Calculated properties

With r²SCAN+rVV10, we obtain for OsSe$_6$ (P-3) a D$_{calc}$ of 6.69 g/cm3, an energy relative to competing phases of 136 meV atom⁻¹, an atomization energy per atom of 3.53 eV/atom and a DOS(E$_F$) of 0.14 per eV per atom.